{"compound": "bare Ru(0001) slab", "system": "reaction C8H17S* → C8H16 + SH* at a full inhibitor layer of 1-octanethiol (bound by OctSH → C8H17S* + ½ H2; 5.7 per nm²), 1.57 nm² cell", "method": "transition-state theory on optB88-vdW//r²SCAN+rVV10", "remark": "r2SCAN+rVV10 missed its lab check on layers' densities and losses; the loss may only thin the layer; with estimated vibrations", "log10 of the net rate per site in s⁻¹, ignoring competing reactions (150 °C)": -12.5, "log10 of the net rate per site in s⁻¹, ignoring competing reactions (250 °C)": -6.6, "log10 of the net rate per site in s⁻¹, ignoring competing reactions (350 °C)": -2.7, "log10 of the net rate per site in s⁻¹, ignoring competing reactions (450 °C)": 0.2}
{"compound": "a-Si3N4 with 4.3 NH2/nm² and 4.3 NH/nm²", "system": "reaction N-H* + Cu(dmap)2 → N-Cu(dmap)* + Hdmap (Cu(dmap)2 = bis(1-dimethylamino-2-propoxo)copper), 2.33 nm² cell, gas at 10 Pa", "method": "transition-state theory on r²SCAN+rVV10", "remark": "not checked against measurements; its edge-sharing tetrahedra may be unusually reactive; one patch of a glass that a learned potential made; the slab has a lower form", "Arrhenius activation energy of desorption of the gaseous product (250 °C) [eV]": 0.93, "log10 of the prefactor of desorption of the gaseous product in s⁻¹ (250 °C)": 19.8, "log10 of the rate constant of desorption of the gaseous product in s⁻¹ (250 °C)": 10.8}
{"compound": "bare amorphous Al2O3", "system": "reaction RuCp2 → Ru(C5H5)* + C5H5* (RuCp2 = bis(cyclopentadienyl)ruthenium), 1.11 nm² cell", "method": "r²SCAN+rVV10", "remark": "not checked against measurements; one patch of a glass that a learned potential made", "reaction energy (from the separated reactants to the adsorbed products) [eV]": 0.31}
{"compound": "bare TiN(100)", "system": "reaction RuCpEt(CO)2 → Ru(C5H5)Et(CO)* + CO* (RuCpEt(CO)2 = dicarbonyl(cyclopentadienyl)(ethyl)ruthenium) at a full inhibitor layer of butanethiol (bound by BuSH → C4H9S* + ½ H2; 5.6 per nm²), less one molecule per cell,, 1.78 nm² cell", "method": "rev-vdW-DF2//r²SCAN+rVV10", "remark": "not checked against measurements; a higher saddle may lie on the way; a spectator ligand has slipped on or left its metal; an unconfirmed saddle; the inhibitors move aside, over an unknown barrier; the reference layer relaxed to a lower form", "transition-state energy (relative to the separated reactants) [eV]": 2.76, "shift of the transition-state energy by the inhibitor (inhibited less uninhibited surface, each at its best site) [eV]": 2.95}